Crystal  Theory  h_Zn above the clean-surface top atomic plane [angstrom]  Displacement Δr of Zn from its nominal lattice site [angstrom]  Nearest Zn–Ni separation [angstrom]  Nearest Zn–Al separation [angstrom]  Bader charge of the zinc atom [e]  Maximum displacement of the host atoms [angstrom]
Zn-substituted NiAl(100) (Al-terminated, one Al → Zn, site depth 2.9 Å)  rev-vdW-DF2  -2.85  0.01  2.53  2.79  0.11  0.06